Relaxed structures from a DFT study of the reaction SiCl4* → SiCl3* + Cl* on Si-terminated C54-TiSi2(111) precovered with 3.7 N(CH3)2 per nm²

They can include metastable forms and reference structures, such as a clean host or a free molecule. Learned potentials proposed many of the starting structures, and made any amorphous part.

A slab (C10H30N5Si48Ti24), relaxed in rev-vdW-DF2 with the first 30 atoms held:
117
Lattice="11.8869 0 0 -3.2621 11.4608 0 0 0 27.5" pbc="T T F"
Si 0.07 2.651 6
Si 6.014 2.651 6
Si 2.945 6.471 6
Si 8.889 6.471 6
Si -0.123 10.292 6
Si 5.82 10.292 6
Si 3.042 1.896 6.934
Si 8.986 1.896 6.934
Si -0.026 5.716 6.934
Si 5.917 5.716 6.934
Si 2.849 9.536 6.934
Si 8.792 9.536 6.934
Ti 5.072 0.384 7.256
Ti 11.016 0.384 7.256
Ti 2.004 4.204 7.256
Ti 7.947 4.204 7.256
Ti -1.065 8.024 7.256
Ti 4.879 8.024 7.256
Ti -0.968 3.448 8.19
Ti 4.975 3.448 8.19
Ti 1.907 7.269 8.19
Ti 7.85 7.269 8.19
Ti -1.162 11.089 8.19
Ti 4.782 11.089 8.19
Si 1.062 1.936 8.512
Si 7.005 1.936 8.512
Si 3.937 5.757 8.512
Si 9.88 5.757 8.512
Si 0.868 9.577 8.512
Si 6.812 9.577 8.512
Si 9.933 1.197 9.445
Si 6.875 5.033 9.449
Si -2.155 8.844 9.446
Si 3.987 1.209 9.454
Si 0.916 5.022 9.453
Si 3.79 8.835 9.453
Si 2.912 3.458 9.734
Si 8.872 3.453 9.71
Si -0.146 7.278 9.723
Si 5.798 7.277 9.74
Si 2.732 11.085 9.703
Si 8.673 11.099 9.741
Si 5.914 2.702 10.538
Si -0.05 2.724 10.563
Si 2.824 6.546 10.57
Si 8.781 6.522 10.587
Si -0.248 10.328 10.575
Si 5.714 10.363 10.56
Ti 1.98 1.164 11.111
Ti 7.94 1.185 11.095
Ti -1.074 5.018 11.137
Ti 4.869 4.997 11.125
Ti 7.739 8.822 11.12
Ti 1.798 8.85 11.15
Ti 4.974 0.388 11.867
Ti 7.86 4.234 11.873
Ti -1.194 8.013 11.902
Ti 10.911 0.385 12.002
Ti 1.901 4.211 12.001
Ti 4.795 8.014 12.005
Si 3.881 2.676 12.144
Si 9.874 2.755 12.208
Si 6.869 6.519 12.194
Si 0.862 6.58 12.234
Si -2.169 10.33 12.204
Si 3.748 10.385 12.188
Si 0.31 2.367 12.909
Si 6.196 2.574 12.898
Si 3.187 6.196 12.919
Si 6.06 10.006 12.912
Si 0.106 10.17 13.125
Si 9.143 6.304 13.19
N 1.17 3.411 14.115
N 4.033 7.257 14.121
N 6.825 11.126 14.111
H 8.461 1.029 14.227
H -0.411 4.809 14.332
H 2.448 8.657 14.308
H 2.62 1.884 14.439
H 5.495 5.75 14.467
H 8.325 9.681 14.521
H 2.191 11.3 14.661
C 9.234 0.593 14.872
C 0.377 4.34 14.934
H 7.648 4.533 14.865
N 9.167 5.988 14.919
C 3.233 8.199 14.921
N 0.319 10.347 14.866
C 2.146 2.716 14.979
C 5.011 6.581 14.998
C 7.792 10.497 15.029
H -1.098 7.275 15.249
H 9.85 1.414 15.279
H 2.935 3.421 15.296
H 1.033 5.132 15.336
H 5.792 7.296 15.309
H 3.887 8.996 15.315
H -1.502 9.454 15.384
C 1.42 11.108 15.427
H 8.53 11.246 15.363
C 8.319 5.023 15.587
H 8.744 0.067 15.715
H 4.349 0.628 15.823
H -0.092 3.807 15.784
C -1.84 6.7 15.822
H 2.758 7.679 15.776
H 1.644 2.314 15.88
H 4.508 6.183 15.901
C -0.666 9.98 15.86
H 7.274 10.085 15.918
H 8.923 4.229 16.075
H 1.894 10.556 16.262
H 7.7 5.501 16.373
H -1.066 10.875 16.381
H -1.297 5.998 16.484
H 9.488 7.401 16.477
H -0.229 9.316 16.632
